Calculated properties

| Compound | Symmetry | System | Method | Result |
|---|---|---|---|---|
| MgIrSn | Pnma | - | r2SCAN meta-GGA | bulk modulus 94 GPa |
| LiMn2I6 | C2/m | face: (0 0 1) | r²SCAN+rVV10, with faces that a learned potential relaxed and DFT didn't | formation energy of a 5 nm particle, from slabs that a learned potential relaxed and DFT didn't -0.765 eV per atom |